Calculated properties

a single Sn adatom at a B step (with a triangular microfacet) of Ir(111) by r2SCAN+rVV10 (remark: the program warned about an electronic state) → adatom energy at the step bottom relative to the terrace -0.792 eV
ZrSi2 [Cmcm], K migration by the vacancy mechanism, on Si's site, paired with a vacancy of Si, axes c < a < b by r2SCAN (remark: not checked against measurements; activation energies built on it missed their lab check) → diffusion barrier along [100] 1.84 eV, upper bound on E_m for in-plane migration in (010) 1.89 eV, upper limit on the migration energy for diffusion in all three dimensions 3.15 eV, maximum saddle-point energy of the dopant-moving jumps, with the lowest dopant–vacancy pair as zero 1.84 eV
InGaZnO₄ (indium gallium zinc oxide) [P2/m], V_Zn-Al_Zn pair, with its cations ordered, net spin 1 μB at charge 0 and 0 μB at charge -1 by r2SCAN (remark: one charge is never the lowest (negative U); such barriers missed their lab check, and real ones can be far lower) → classical thermal barrier for electron capture from the 1D configuration-coordinate model, starting charge state 0 0.59 eV
amorphous indium-zinc oxide (2:1 In:Zn), O atom (bonded to 4 In; 2.71 Å from the defect) at an O vacancy holding two H (charge 0; as two H on metals; the missing O was bonded to 4 In; nearest metals In at 2.1 Å, In at 2.3 Å, In at 2.4 Å, In at 2.8 Å and Zn at 3.7 Å) by r2SCAN (remark: such values missed their lab check; a learned potential made the glass) → NQCC C_Q for ¹⁷O -2.09 MHz, electric-field-gradient (EFG) asymmetry η 0.41
shorted thin-film capacitor of wurtzite-structured AlN(0001) with Ti-terminated TiN(111) as top and bottom electrodes, 8 cation planes thick, rock-salt TiN strained to fit the film, abrupt single-domain model, with 2/3 N added for each outermost cation at its top interface, polarized away from the top interface, planes counted from the interface that the polarization points away from by r2SCAN+rVV10 (remark: not checked against measurements; an electrode reconstructed) → mean Bader charge per cation in cation plane 1 2.39 e, mean Bader charge per cation in cation plane 2 2.40 e, mean Bader charge per cation in cation plane 3 2.40 e, mean Bader charge per cation in cation plane 4 2.40 e, mean Bader charge per cation in cation plane 5 2.40 e, mean Bader charge per cation in cation plane 6 2.40 e
aqueous-phase Si-N cleavage by HF + H₃PO₄ in Si(NHSiH₃)₂(NH₂)-NH₂ (SiN cluster model), 3 further explicit waters, etchant at 1 mol/L, its parts already together, associative path by r2SCAN-D4/SMD//B3LYP-D4 (remark: this method missed its lab check; ωB97M-V's Si-N barriers are far below those from measured etch rates) → ΔG‡ at 25 °C (maximum rise in G from the reactants or any prior minimum) 43.1 kJ mol⁻¹, log10 of the pseudo-first-order Eyring rate constant per bond in s⁻¹ at 25 °C and 1 mol/L preassociated etchant 5.2
GaP (gallium phosphide) [F-43m], substitutional Si on the Ga site at the P-core 30° Shockley partial, Burgers vector 1/6⟨112⟩, line along ⟨110⟩, glide plane (111), core structure: glide set, with its core atoms paired along the line, one defect per 15.4 Å of line by r2SCAN (remark: this method missed its lab check in Si; the core shifts or is rebuilt, so it depends on the defects' spacing; includes the potential of a charged line, which depends on the cell) → binding energy to the dislocation (positive = attractive) for a mid-gap Fermi level, charge state -1 at the core and +1 in the bulk 0.54 eV, E_b to the dislocation (q = +1, E_b > 0 attractive) 0.08 eV
reaction CoCp(CO)2* → Co(CO)2* + (Cp)* on Si-terminated CoSi2(111) precovered with 6.1 Co per nm², 1.49 nm² cell by optB88-vdW//rev-vdW-DF2 (remark: the same calculation in rev-vdW-DF2 missed its lab check on clean surfaces' barriers; DFT didn't follow the whole path) → transition-state energy relative to the gas-phase reactant -2.17 eV